crystal; space group; system; method; remark; A_iso(¹⁷⁷Hf) [MHz]; ¹⁷⁷Hf anisotropic hyperfine parameter b (A∥ = a + 2b) [MHz]
HfO2; Pca21; La on Hf's site, charge 0, spin 1/2, about C1 symmetry, nucleus: Hf with 7 O at 2.03 to 2.27 Å, 4.01 Å from the atom with the most spin; PBEsol on HSE06 geometries; "a lower, rearranged state exists; the electron may be partly the host's own; the isotropic part lacks core polarization"; 6.70; 5.18